At the TPSS level, orthorhombic In$_2$CdS$_4$ (Ama2, No. 40) (remark: doubtful: it includes the strain energy of another functional's geometry) shows an E$_{form}$ of -0.56 eV atom⁻¹.

According to PBE, Dy2La5Ni2Bi (P4/mbm) has an E$_{form}$ of -0.30 eV atom⁻¹.

At the WC level, orthorhombic Ni$_2$CoMn (Pmmm, No. 47) (remark: doubtful: it includes the strain energy of another functional's geometry) shows an E$_{form}$ of 0.00 eV atom⁻¹.

According to PBE, Au2CdGeSe4 (I-42m) has an E$_{form}$ of -0.20 eV atom⁻¹.

At the LDA level, W2TaN3 (P-6m2) shows an E$_{form}$ of -0.85 eV atom⁻¹.

According to PET-OMat-S (machine-learned potential), Na2MgSn (P63/mmc) has an E$_{form}$ of -0.21 eV atom⁻¹.

At the PBE level, wurtzite GeC shows an E$_{form}$ of 0.38 eV atom⁻¹.

According to PBE, monoclinic ordered CdSe$_{0.4}$Te$_{0.6}$ (C2/m, No. 12) has an E$_{form}$ of -0.34 eV atom⁻¹.